{"compound": "MgCrIn₅", "space_group": "P4/mmm, #123", "method": "DFT (r2SCAN)", "local magnetic moment on Mg [μB]": -0.05, "local magnetic moment on Cr [μB]": 3.70}
{"compound": "Ti₂V(PO₄)₃", "space_group": "R3̄c, #167", "method": "r²SCAN+U", "local magnetic moment on Ti [μB]": -0.36, "local magnetic moment on V [μB]": 2.33}
{"compound": "YIn", "space_group": "Cmcm", "method": "DFT (r2SCAN)", "local magnetic moment on Y [μB]": 0.08}
{"compound": "Cs₂CuPuBr₆", "space_group": "C2/m, #12", "method": "r²SCAN+rVV10", "local magnetic moment on Pu [μB]": 4.79}
{"compound": "Y₂Nb₂Ge₂C", "space_group": "I4/mmm, #139", "method": "DFT (r2SCAN)", "local magnetic moment on Y [μB]": 0.03}
{"compound": "Pu₃Sb", "space_group": "Pm3̄m, #221", "method": "r²SCAN+rVV10", "local magnetic moment on Pu [μB]": 5.63, "local magnetic moment on Sb [μB]": -0.18}
{"compound": "CoNi₁₄Cu", "space_group": "Amm2, #38", "method": "DFT (r2SCAN)", "local magnetic moment on Co [μB]": 2.04}
{"compound": "LiMn₃(HSeO₃)₆(SeO₃)₂", "space_group": "R3̄, #148", "method": "r²SCAN+U", "local magnetic moment on Mn [μB]": 3.34}
{"compound": "Li₄MgMnO₆", "space_group": "C2, #5", "method": "r²SCAN+U", "local magnetic moment on Mn [μB]": 2.51}
{"compound": "ScFe₆Al₆", "space_group": "Immm, #71", "method": "DFT (r2SCAN)", "local magnetic moment on Sc [μB]": -0.26}
{"compound": "BaRhOF4", "space_group": "Pbcm", "method": "DFT (r2SCAN)", "local magnetic moment on Rh [μB]": 0.48, "local magnetic moment on O [μB]": 0.29}
{"compound": "NiIr₂Pt", "space_group": "I4̄m2, #119", "method": "DFT (r2SCAN)", "local magnetic moment on Ni [μB]": 0.69, "local magnetic moment on Pt [μB]": 0.05}
{"compound": "MnCrTi₃(PO₄)₆", "space_group": "P1, #1", "method": "r²SCAN+U", "local magnetic moment on Mn [μB]": 4.32, "local magnetic moment on Cr [μB]": 1.77}
{"compound": "Nb₄VS₈", "space_group": "P6₃/mmc, #194", "method": "DFT (r2SCAN)", "local magnetic moment on V [μB]": 1.77}
{"compound": "Rb₃Ag₂CrCl₉", "space_group": "P3̄m1, #164", "method": "r²SCAN+U+rVV10", "local magnetic moment on Ag [μB]": 0.19, "local magnetic moment on Cr [μB]": 2.82}
{"compound": "Rb₃PaPu₂S₆", "space_group": "C2/m, #12", "method": "r²SCAN+rVV10", "local magnetic moment on Pa [μB]": 1.02, "local magnetic moment on Pu [μB]": 4.99}
{"compound": "Ni₃Pb₂Se₂ shandite", "method": "DFT (r2SCAN)", "local magnetic moment on Ni [μB]": 0.11}
{"compound": "Fe2Ni8Cu", "space_group": "C2/m", "method": "DFT (r2SCAN)", "local magnetic moment on Fe [μB]": 3.10, "local magnetic moment on Cu [μB]": 0.06}
{"compound": "Co₂Ni₃Ir", "space_group": "Cmmm, #65", "method": "DFT (r2SCAN)", "local magnetic moment on Co [μB]": 2.09, "local magnetic moment on Ir [μB]": 0.83}
{"compound": "Hf₂ZrTaFe₈", "space_group": "P3m1, #156", "method": "DFT (r2SCAN)", "local magnetic moment on Zr [μB]": -0.56, "local magnetic moment on Ta [μB]": -0.70}
{"compound": "Rb₆AgF₈", "space_group": "P1̄, #2", "method": "DFT (r2SCAN)", "local magnetic moment on Ag [μB]": 0.56}
{"compound": "Co₂Pd", "space_group": "P3̄m1, #164", "method": "DFT (r2SCAN)", "local magnetic moment on Co [μB]": 2.03, "local magnetic moment on Pd [μB]": 0.26}
{"compound": "Ta4VB6", "space_group": "Cmmm", "method": "DFT (r2SCAN)", "local magnetic moment on V [μB]": 0.11}
{"compound": "MnAl₂AsO₈", "space_group": "Cmmm, #65", "method": "r²SCAN+U", "local magnetic moment on Mn [μB]": 2.52}
{"compound": "Li₄CrPu₃S₈", "space_group": "R3̄m, #166", "method": "DFT (r2SCAN)", "local magnetic moment on Cr [μB]": 3.10, "local magnetic moment on Pu [μB]": 4.66}
{"compound": "Na₃Pu₂TaN₆", "space_group": "C2/m, #12", "method": "DFT (r2SCAN)", "local magnetic moment on Pu [μB]": 3.00}
{"compound": "LaFeCN", "space_group": "P4/nmm", "method": "DFT (r2SCAN)", "local magnetic moment on Fe [μB]": 2.17, "local magnetic moment on C [μB]": -0.06, "local magnetic moment on N [μB]": -0.05}
{"compound": "ScVSi", "space_group": "P4/nmm", "method": "DFT (r2SCAN)", "local magnetic moment on Sc [μB]": 0.22, "local magnetic moment on V [μB]": 0.11}
{"compound": "Ca2ScIrO6", "space_group": "P21/c", "method": "DFT (r2SCAN)", "local magnetic moment on Ir [μB]": 0.84}
{"compound": "YZrFe₁₀", "space_group": "Pmmm, #47", "method": "DFT (r2SCAN)", "local magnetic moment on Y [μB]": -0.36, "local magnetic moment on Zr [μB]": -0.66}
{"compound": "Hg₂NpBr₄", "space_group": "P1̄, #2", "method": "r²SCAN+U", "local magnetic moment on Np [μB]": 3.79}
{"compound": "C12H11Cl2MnN5O", "space_group": "Cc", "method": "r²SCAN+rVV10", "local magnetic moment on Mn [μB]": 4.07}